- amorphous ternary oxide containing indium and zinc in a mole ratio of 1 to 3, O atom (bonded to 1 In and 3 Zn; 3.20 Å from the defect) at interstitial H (charge -1; as H on metal; nearest metals Zn at 1.6 Å, Zn at 2.4 Å, Zn at 2.4 Å, Zn at 2.7 Å and Zn at 3.2 Å): r2SCAN (remark: not checked against measurements; a learned potential made the glass; usually not the lowest form at this charge; includes a lasting rearrangement of the glass; without the cell's charged background, about 0.2 eV higher per unit of positive charge; with the core hole its sign may differ) initial-state oxygen 1s core-electron binding energy minus its mean value in the film without defects 0.41 eV, initial-state O 1s core-level binding energy shift relative to the same atom in the defect-free structure 0.24 eV
- Si(CH3)2(OC(CF3)(CHC(CF3)(O))) on Cu(111): rev-vdW-DF2 shortest interfacial Si–Cu bond, adsorbate Si to surface Cu 2.39 angstrom, shortest interfacial C–Cu bond, adsorbate C to surface Cu 2.09 angstrom, shortest interfacial O–Cu bond, adsorbate O to surface Cu 2.11 angstrom, C–Si bond length in the adsorbate 1.88 angstrom, Si–O bond length in the adsorbate 1.69 angstrom, largest O-C bond length inside the adsorbate 1.39 angstrom
- bare WC(0001), ending in W, ordered monolayer of the amine C18H39N (R-NH2 → RNH2*, R = octadecyl), 5.47 molecules per nm², 2 per cell: optB88-vdW on rev-vdW-DF2 geometries (remark: this kind of calculation missed its lab check; such changes were mostly too negative; noisy by about 0.05 eV) change in work function after coating (Δφ) -3.06 eV
- TiSi2 (Cmcm), free-standing 2.25 nm thick (010) film, 16 atomic layers, both faces Si-terminated and cut 1.99 Å above the next Ti layer, 300 K, current along [100]: PBEsol on rescaled r²SCAN geometries (remark: not checked against measurements) ballistic conductance per unit width for a Fermi level shift of -0.2 eV 13.6 G₀/nm, ballistic conductance per unit width for a Fermi level shift of -0.1 eV 13.0 G₀/nm, ballistic conductance per unit width for a Fermi level shift of +0.1 eV 12.2 G₀/nm, ballistic conductance per unit width for a Fermi level shift of +0.2 eV 11.4 G₀/nm